Simulation summary

SrCa2Te3 in C2/c by DFT-r2SCAN (remark: doubtful) → m_e* 0.36 m₀
TiPt2Se6 in C2/m by LDA (VWN) → density of states within about 0.2 eV of the Fermi energy 0.240 states/eV per atom
LaTlS2 in R-3m by optB88-vdW → direction-averaged hole mass m_h (harmonic mean) 0.392 m₀, arithmetic mean of the Voigt and Reuss shear moduli 23.10 GPa, Young's modulus (Voigt–Reuss–Hill average) 59.08 GPa, single-crystal elastic constant C11 81.18 GPa, single-crystal elastic constant C12 26.99 GPa
SrCaCuO2F2 in Cmcm, on the lattice of SrPbCuO2F2 by SevenNet-0 (machine-learned potential) → arithmetic mean of the Voigt and Reuss shear moduli 35.47 GPa, Young's modulus (Voigt–Reuss–Hill average) 89.90 GPa, ν (Hill average) 0.267, polycrystalline longitudinal sound velocity 5.236 km s⁻¹, v_t (polycrystal) 2.950 km s⁻¹, Debye temperature from elastic constants 394.4 K
Ti2W7 in P-3m1 by PBEsol+DMFT → largest local d moment surviving at long times in the paramagnet 0.080 μB, maximum short-time (τ = 0) d-shell moment 1.587 μB, QP mass enhancement 1.042
Mn3Fe2Ni in I4/mmm by DFT-PBEsol → total magnetic moment per atom 1.77 μ_B/atom
Y2CuGe6 in Amm2, +2% [010] uniaxial strain, lateral dimensions fixed by DFT-r2SCAN → density of states within about 0.2 eV of the Fermi energy 0.233 states/eV per atom, E_strained − E_unstrained 3.407 meV atom⁻¹, tension-positive uniaxial stress 2.991 GPa
HfMn3Li8 in P3m1, on the lattice of HfMn3Zn8 by PBEsol+DMFT → calculated band gap 0.00 eV
BaCrV2O8 in P-3m1 by AM05 (remark: doubtful: it includes the strain energy of another functional's geometry) → formation enthalpy -2.49 eV per atom
Nb3C in Cmcm by DFT-PBEsol → formation enthalpy -0.17 eV per atom
YCuGa in C2/m by DFT-PBEsol → density of states within about 0.2 eV of the Fermi energy 0.527 states/eV per atom, arithmetic mean of the Voigt and Reuss shear moduli 50.32 GPa, Young's modulus (Voigt–Reuss–Hill average) 127.5 GPa, ν (Hill average) 0.266, polycrystalline longitudinal sound velocity 4.849 km s⁻¹, v_t (polycrystal) 2.736 km s⁻¹
Cd2Hg3Te5 in I-4m2 by DFT-r2SCAN → V/N 35.4 Å3/atom